First-principles data

| Compound | Symmetry | System | Functional | Result |
|---|---|---|---|---|
| tetragonal SnZrHf | P4/nmm | (100) surface plane, 10.2 Å thick | DFT (LDA) | workfunction 4.11 eV |
| monoclinic Al2Mg2SrN4 | Cm | - | DFT-PBEsol | mean atomic volume 12.3 A^3/atom |